Calculated properties

Calculations on MoAg<sub>2</sub>O<sub>4</sub> (Fd-3m) with r2SCAN+U yield a shear modulus of 11 GPa and a Young's modulus of 32 GPa.
Calculations on GeSbSe (Pnna) (temperature: 300) with r2SCAN+rVV10 yield a lattice thermal conductivity in its best direction at 300 K by the Boltzmann equation in r2SCAN of 2.68 W/(m K), a mean lattice thermal conductivity with one isotope of each element at 300 K by the Boltzmann equation in r2SCAN of 1.96 W/(m K), a share of the heat-carrying phonons' scattering that is by four-phonon collisions at 300 K by the Boltzmann equation in r2SCAN of 13.8 %, a free path beyond which half of the heat is carried at 300 K by the Boltzmann equation in r2SCAN of 59.3 nm, a lattice thermal conductivity along a at 300 K by the Boltzmann equation in r2SCAN of 2.49 W/(m K) and a lattice thermal conductivity along b at 300 K by the Boltzmann equation in r2SCAN of 2.68 W/(m K).
With r2SCAN+D4, we obtain for AsP (Cmc21) (temperature: 300) a lattice thermal conductivity along c at 300 K by the Boltzmann equation in r2SCAN of 20.45 W/(m K).
Calculations on Pa<sub>2</sub>O<sub>5</sub> (R-3m) with hybrid DFT (HSE06) yield a volume of 13.4 Å³ per atom.
With DFT (r2SCAN), we obtain for Tb2Au2Sn (P4/mbm) a ratio of the second-greatest to the greatest of the three principal plasma energies of 0.52, a share of sunlight that a flat surface absorbs of 38 %, a transmittance of daylight through a film 10 nm thick of 22 %, a plasmonic quality −ε1/ε2 at 633 nm of 0.01, a reflectance at 633 nm of 60 % and a contrast of the reflectance between polarisations at 633 nm of 8 points.
With DFT (r2SCAN), we obtain for Fe<sub>2</sub>Ca<sub>2</sub>N<sub>3</sub> (C2/m) a calculated band gap of 0.64 eV.
Calculations on TcMn₃B₄ (Cmc2₁) with DFT (r2SCAN) yield a net moment of 1.01 μB per atom.
With DFT (r2SCAN), we obtain for BiSn<sub>5</sub>Rh<sub>6</sub> (P2<sub>1</sub>/m) a density of 10.32 g/cm³, an energy above competing phases of 0 meV/atom, a cohesive energy of 4.71 eV/atom and a states at Fermi level of 0.41 per eV per atom.
Calculations on popovite (Cu<sub>5</sub>O<sub>10</sub>As<sub>2</sub>) with r2SCAN+U yield a largest atomic moment of 0.70 μB, a magnetisation of 0.00 T and a lead of parallel spins over the best other order of -12 meV per magnetic atom.
With DFT (r2SCAN), we obtain for Be<sub>3</sub>NiTa<sub>2</sub>(01-12) surface (R-3m) a surface energy of 2.83 J/m².
With DFT (r2SCAN), we obtain for the (213) surface of Fe5AlB2 (I4/mcm) a surface energy of 2.26 J/m².
With DFT (r2SCAN), we obtain for ordered Rb₁.₅K₀.₅LiFeF₆ (No. 224) a bulk modulus of 51 GPa.
With DFT (r2SCAN), we obtain for CoFe<sub>3</sub>YSb<sub>12</sub> (R-3) a density of 7.81 g/cm³, an energy above competing phases of 84 meV/atom and a cohesive energy of 3.25 eV/atom.
Calculations on SrIr2CdBi2 (P-4m2) (gap: HSE06, wavelength: 248, period: 100, width: 30, height: 150) with Meep, on r2SCAN yield a wire-grid extinction ratio at 248 nm of 31.7 dB and a wire-grid transmittance at 248 nm of 44 %.
Calculations on Cu2ZnTiTe4 (I-42m) with HSE06+D3 (remark: without LO-TO splitting) yield a top optical phonon of 293 cm⁻¹.
Experiment gives V2O5 (Pmmn) a bulk modulus of 50 GPa. Calculations on alpha-V<sub>2</sub>O<sub>5</sub> (Pmmn) with r2SCAN+rVV10 yield a bulk modulus of 79 GPa.